DFT results

Q: What does r²SCAN+D3(BJ) give for Ca substituting for Sr in SrAl4O7 in C2/c (1 in 4) (remark: doubtful: it includes the strain energy of another functional's geometry)?
A: The substitution energy is 0.17 eV.

Q: What does optB88-vdW give for a substitutional silver impurity at the palladium site in hexagonal LaPdP in P63/mmc (1 in every 8 substituted) (remark: doubtful: it includes the strain energy of another functional's geometry)?
A: The substitution energy is 1.52 eV.

Q: What does MACE-MPA-0 (machine-learned potential) give for a substitutional tin impurity at the aluminum site (site 3 of 6) in trigonal RuCu3Al6 in P3m1 (1 in every 24 substituted)?
A: The substitution energy is 0.88 eV.

Q: What does hybrid DFT (HSE06) give for Sr substituting for K in KNaNb2O6 in Pm (1 in 4) (remark: doubtful: it includes the strain energy of another functional's geometry)?
A: The substitution energy is -1.93 eV.

Task: estimate the N12 result for a substitutional titanium impurity at the calcium site in rhombohedral CaMgY2Au4 in R-3m (1 in every 4 substituted).
Answer: substitution energy 0.82 eV

Q: What does DFT-PBEsol give for a substitutional copper impurity at the palladium site in hexagonal BaPd2Al3 in P6/mmm (1 in every 12 substituted)?
A: The substitution energy is 1.11 eV.

Task: estimate the optB88-vdW result for a substitutional tin impurity at the indium site (next to 1 In and 3 S) in monoclinic ordered In0.75Ga0.25Se0.25S0.75 in Pm (1 in every 12 substituted) (remark: doubtful: it includes the strain energy of another functional's geometry).
Answer: substitution energy 0.80 eV

Task: estimate the DFT (LDA) result for Pb substituting for Al in Ga3AlN2P2 in Amm2 (1 in 4) (remark: doubtful: it includes the strain energy of another functional's geometry).
Answer: substitution energy 3.27 eV

Q: What does PET-OMat-S+D3(BJ) (machine-learned potential) give for a substitutional niobium impurity at the tin site (site 1 of 2) in trigonal HfSn2PtSe8 in P3m1 (1 in every 6 substituted)?
A: The substitution energy is -0.75 eV.

Q: What does BEEF-vdW give for a substitutional zinc impurity at the nickel site (next to 1 Cr and 11 Ni) in tetragonal CrNi8 in I4/mmm (1 in every 24 substituted) (remark: doubtful: it includes the strain energy of another functional's geometry)?
A: The substitution energy is -0.34 eV.

Q: What does PET-OMat-S (machine-learned potential) give for a substitutional niobium impurity at the vanadium site in tetragonal VNi2Si3 in P-4m2 (1 in every 4 substituted)?
A: The substitution energy is 0.13 eV.

Q: What does DFT (r2SCAN) give for a tin substitutional (site 1 of 2) in tetragonal Ge in P43212 (1 in every 48 substituted)?
A: The substitution energy is 0.37 eV.

Task: estimate the HSE06+D3(BJ) result for a substitutional bismuth impurity at the tellurium site (site 6 of 7) in trigonal ordered Zr0.75Ti0.25Se0.25Te1.75 in P3m1 (1 in every 21 substituted).
Answer: substitution energy 1.61 eV

Q: What does DFT (r2SCAN) give for a substitutional lead impurity at the silver site (13-fold site) in tetragonal Ag2Cu in P4/nmm (1 in every 16 substituted)?
A: The substitution energy is 0.46 eV.

Q: What does SevenNet-0 (machine-learned potential) give for a substitutional arsenic impurity at the sulfur site in tetragonal Tl2HSI in P4mm (1 in every 6 substituted)?
A: The substitution energy is 1.26 eV.

Q: What does TM give for Au substituting for Hg (site 3 of 5) in CdHg5Te6 in P1 (1 in 10) (remark: doubtful: it includes the strain energy of another functional's geometry)?
A: The substitution energy is 0.77 eV.

Q: What does DFT-PBEsol give for La substituting for Ca in CaPd3Au2 in P6/mmm (1 in 6)?
A: The substitution energy is -1.12 eV.

Q: What does DFT (LDA) give for a substitutional aluminum impurity at the indium site (site 1 of 2) in trigonal ScIn4GaN6 in P3 (1 in every 12 substituted) (remark: doubtful: it includes the strain energy of another functional's geometry)?
A: The substitution energy is -3.01 eV.

Task: estimate the vdW-DF3-opt2 result for a substitutional arsenic impurity at the tin site (site 1 of 4) in monoclinic ordered Sn0.4Si0.6 in Cm (1 in every 12 substituted) (remark: doubtful: it includes the strain energy of another functional's geometry).
Answer: substitution energy 0.41 eV

Task: estimate the DFT (r2SCAN) result for a substitutional antimony impurity at the tin site (site 2 of 3) in trigonal Pb3Sn3SSe5 in P3m1 (1 in every 12 substituted) (remark: doubtful).
Answer: substitution energy 0.92 eV

Task: estimate the rev-vdW-DF2 result for a substitutional platinum impurity at the iridium site (next to 12 Ir) in cubic RuIr7 in Fm-3m (1 in every 28 substituted) (remark: doubtful: it includes the strain energy of another functional's geometry).
Answer: substitution energy 0.22 eV

Q: What does DFT (r2SCAN) give for a substitutional oxygen impurity at the sulfur site in monoclinic ordered AgAlS0.5Te1.5 in C2 (1 in every 4 substituted)?
A: The substitution energy is -1.84 eV.

Task: estimate the SevenNet-l3i5 (machine-learned potential) result for Sn substituting for Bi in KP2BiSe6 in P21 (1 in 4).
Answer: substitution energy 0.02 eV

Q: What does DFT (LDA) give for a substitutional selenium impurity at the arsenic site in rock-salt InAs (1 in every 16 substituted)?
A: The substitution energy is -1.07 eV.